Simulation summary

[r²SCAN] Br6Fr2Pd (Fm-3m), copper substitutional on palladium, 1 of 4 replaced (remark: doubtful: the moment doesn't fit the electron count, so bands are partly filled on this k-mesh): total spin moment per cell = 1.771 Bohr magnetons, max. atomic spin moment ms = 0.512 Bohr magnetons
[HSE12s] CCrNNb (R3m), (11-20) face, 7.6 Å thick layer (remark: doubtful: it includes the strain energy of another functional's geometry): specific surface energy = 4.0 J/m^2